First-principles data

reaction SiH2I2* → SiHI2* + H* on Ru/Si-terminated CsCl-type RuSi(110) by harmonic transition-state theory on optB88-vdW//rev-vdW-DF2 (remark: the same calculation in rev-vdW-DF2 missed its lab check on barriers; the barrier may be too low, as DFT didn't follow the whole path; it probably has a faster way to split; the saddle is mainly another motion than the bond's breaking) => log10 of the forward rate constant in s⁻¹ at 200 °C 9.8, log10 of the forward rate constant in s⁻¹ at 300 °C 10.2, log10 of the forward rate constant in s⁻¹ at 400 °C 10.5, log10 of the reverse reaction rate per site in s⁻¹ at unit coverages and 300 °C 5.4, base-10 logarithm of the reactive sticking coefficient at 300 °C 0.0